First-principles data

[collision theory for hard spheres 5 Å across] the gas-phase abstraction MoCl5 + GeH3 → MoCl4 + GeH3Cl (remark: not checked against measurements; no saddle was found, and the real rate may be far lower): upper bound on log10(k∞/cm³ molecule⁻¹ s⁻¹) at 100 °C = -9.5, upper bound on log10(k∞/cm³ molecule⁻¹ s⁻¹) at 200 °C = -9.5, upper bound on log10(k∞/cm³ molecule⁻¹ s⁻¹) at 300 °C = -9.4, upper bound on log10(k∞/cm³ molecule⁻¹ s⁻¹) at 400 °C = -9.4
[transition-state theory on HSE06-D3(BJ)//r2SCAN+rVV10 with a ωB97M-V cluster correction] otherwise H-covered Si(110), reaction CH3* + H* → CH4(g) (recombinative desorption) at two top atoms that face each other across a trough (Ge-CH3 and Ge-H), 1.25 nm² cell (remark: r2SCAN+rVV10 missed its lab check on barriers; a state with two lone dangling bonds may have a lower, spin-polarized form): lg(k/s⁻¹), path start → TS, at 400 °C = -7.1, lg(k/s⁻¹), path start → TS, at 600 °C = -2.5, lg(k/s⁻¹), path start → TS, at 800 °C = 0.4, lg(k/s⁻¹), path start → TS, at 1000 °C = 2.4
[r2SCAN] gallium nitride, Mg(Ga)–Fe(Ga) center, charge 0, Cs symmetry, local vibrational mode: the 2nd highest of 3, in a phonon gap (remark: its lab check passed, but had no case like this): harmonic isotopic frequency shift on replacing ²⁴Mg with ²⁶Mg at the defect's Mg site = -6.0 cm⁻¹
[HSE06] bixbyite indium(III) oxide, Vac(In)–W(In) center, charge +1, spin 1/2, on the In site with 6 O at a mean 2.18 Å and the In site with 6 O at a mean 2.19 Å, about C1 symmetry, nucleus: In with 6 O at 2.07 to 2.30 Å, 2.3 Å from the atom with the most spin (remark: this charge is never the stable one): quadrupolar coupling constant CQ of ¹¹⁵In = 106 MHz, electric field gradient asymmetry parameter = 0.53, atomic spin population (Voronoi partitioning) = -0.006 electrons, s-projected spin magnetization within the atom's PAW sphere = -0.006 electrons, p-projected spin magnetization within the atom's PAW sphere = -0.005 electrons, d-orbital spin population in the atom's PAW sphere = 0.002 electrons
[PBEsol] single P adatom on the Os(0001) surface (remark: not checked against measurements): ΔE_ads from the free atom (negative = exothermic) = -6.105 eV
[r2SCAN] an extra He atom in amorphous WSi2, in one cell, at the highest saddle of the easiest endless path, with nearby atoms W 1.81, Si 2.23, W 2.38 Å away, without zero-point energy (remark: not checked against measurements; for H in metallic glasses such barriers are mostly above the measured ones; a learned potential made the glass): Ea,perm per atom (He gas reference) = 3.54 eV
[r2SCAN] Cu (Fm-3m), ordered alloy with Pd on 1 of 16 Cu sites, neutral Cu15Pd cell of symmetry Im-3m, in tension along [110], other stresses relaxed: true axial stress σt under 10% tensile strain = 4.66 GPa
[PBEsol ΔSCF on r2SCAN geometries] 4H-silicon carbide (P6_3mc), C self-interstitial paired with Si-site vanadium, 4H polytype, charge -1, on the Si site with 4 C at 1.88 to 1.89 Å and the C site with 4 Si at 1.89 Å, atom: C with 1 C at 1.39 Å and 1 V at 1.63 Å, part of the defect (remark: such values missed their lab check): ΔEB(C 1s) relative to the perfect-crystal C site average = -1.24 eV
[r2SCAN] indium gallium oxide (amorphous, 1 In per 1 Ga), O atom (bonded to 3 Ga; 2.24 Å from the defect) at interstitial H (charge -1; as a hydroxyl; nearest metals Ga at 2.3 Å, Ga at 2.6 Å, In at 2.6 Å, In at 2.9 Å and Ga at 3.1 Å) (remark: not checked against measurements; a learned potential made the glass; metals trap two of the electrons, and in HSE06 such forms are almost never as stable as charge +1; includes a lasting rearrangement of the glass; without the cell's charged background, about 0.2 eV higher per unit of positive charge; with the core hole its sign may differ): initial-state O 1s core-level binding energy shift relative to the O average in the defect-free film = 1.30 eV, O 1s binding energy shift in the initial-state approximation, relative to the same atom without the defect = 0.22 eV
[r2SCAN+rVV10] amorphous InGaZnO4 with 6.9 OH per nm², band of the Ga-O stretch of O bonded to Ga and Mo (mixed with the Mo-O stretch of O bonded to Ga and Mo; one mode per cell) at the reacting site after the step O-MoO2Cl* + H2O → O-MoO2(OH)* + HCl (earlier: MoO2Cl2 binds at O-H and loses Cl as HCl), 1.2 nm² cell (remark: one small patch, and a learned potential made the glass; the product may have lower forms): avg. bond length (stretching bonds) = 1.844 Å, axial component of the bond's Cartesian interatomic force constant = 11.7 eV/Å², weight of the assigned motion in the band = 76 %
[r2SCAN+rVV10] wurtzite ZnO with Li on 8.33% of the cation sites and Y on 8.33% of the cation sites, stress-free, one quasi-random Zn40Li4Y4O48 cell, uniform polarization reversal through the layered hexagonal structure: average displacement of the anions with respect to the cations = 1.109 Å, effective charge of an anion over its travel = -2.00 e
[PBEsol on HSE06 geometries] ordered Hf0.5Zr0.5O2 (Pc), Si(Hf)–Al(Hf) center, polar orthorhombic phase, Hf and Zr in alternate (001) planes, charge 0, spin 1/2, about C1 symmetry, nucleus: O with 1 Al at 1.83 Å and 1 Zr at 2.15 Å, with the most spin (remark: a lower, rearranged state exists): a_iso(¹⁷O) = -28.5 MHz, ¹⁷O anisotropic HFCC A_aniso (A∥ = A_iso + 2A_aniso) = -89.8 MHz, eQV_zz/h at the ¹⁷O nucleus = -9.03 MHz, atomic spin population (Voronoi partitioning) = 0.586 electrons
[ωB97M-V//r2SCAN+rVV10] GaAs(110) with one OH on each top Ga and one H on each top As, with adsorbed BCl3, coverage 0.74 per nm², reacted: split into BOHCl2 (with OH from the surface, unbound) and Cl (on Ga), 1 B-Cl bond opened (remark: not checked against measurements; the surface is metastable, as it has a lower form; other products may be lower): energy change on reactive adsorption of the gas-phase molecule (negative if exothermic) = -2.32 eV
[rev-vdW-DF2] reaction Ir(Me-amd)(CO)2* → Ir(Me-amd)(CO)* + CO* on Ir(111) precovered with 7.4 O per nm², 1.61 nm² cell, Me-amd: N,N'-dimethylacetamidinate (remark: this method missed its lab check on clean surfaces' barriers; the barrier may be too high, as the path starts above the reactants' lowest state): ETS − EIS, with the adsorbed reactant as initial state = 0.63 eV, apparent activation energy relative to the gas-phase reactant = -1.64 eV, transition-state energy relative to that on the clean surface, both referenced to the gas phase = 1.69 eV
[transition-state theory on HSE06-D3(BJ)//r2SCAN+rVV10 with a ωB97M-V cluster correction] (2×1)-reconstructed Ge(100) surface with each dimer atom capped by a single F, etch step (*Ge)2(*GeF)GeF + MeOH(g) → (*Ge)2(*GeF)Ge(OCH3) + HF(g) (MeOH replacing F), 1.28 nm² slab model (remark: r2SCAN+rVV10 missed its lab check on barriers; the products lie above the transition state): log10 of the rate of passage through the TS in s⁻¹ per free site from the gas-phase reactant at 1 Torr and 25 °C = 4.2, log10 of the rate of passage through the TS in s⁻¹ per free site from the gas-phase reactant at 1 Torr and 250 °C = 2.9, log10 of the rate of passage through the TS in s⁻¹ per free site from the gas-phase reactant at 1 Torr and 600 °C = 2.4, log10 of the rate constant in s⁻¹ for reaction from the adsorbed state at 25 °C = 4.6, log10 of the rate constant in s⁻¹ for reaction from the adsorbed state at 250 °C = 7.8, log10 of the rate constant in s⁻¹ for reaction from the adsorbed state at 600 °C = 9.5
[PBEsol on r2SCAN geometries] titanium nitride (Fm-3m), Be(Ti) center, element-rich limits at μi = μi(pure element) or where a vacancy formation energy reaches zero, other compounds neglected (remark: not checked against measurements): dissolution energy of Be from bulk Be (Ti-rich) = 1.69 eV, dissolution energy of Be from bulk Be (N-rich) = -0.85 eV